When Fe$_{3}$Si$_{4}$O$_{12}$ (P$\bar{1}$, #2) is calculated with r²SCAN+U+rVV10, the enthalpy of formation is -2.53 eV atom⁻¹.